{"formula": "BeZn4Se3Te2", "sg": "Imm2", "case": "(100) surface, 8.1 Å film", "xc": "DFT (r2SCAN)", "VBM depth below vacuum [eV]": 5.6}
{"formula": "monoclinic In₃PSb₂", "sg": "Cm, no. 8", "case": "(010) face, 6.7 Å thick layer", "xc": "DFT (r2SCAN)", "VBM depth below vacuum [eV]": 4.8}
{"formula": "Te2As2S", "case": "sheet", "xc": "hybrid DFT (HSE06)", "remark": "doubtful: the k-points may have missed a band edge, or a crossing of bands", "VBM depth below vacuum [eV]": 5.5}
{"formula": "RhSbS", "sg": "P213", "case": "(001) surface, 6.0 Å film", "xc": "mTASK", "VBM depth below vacuum [eV]": 4.7}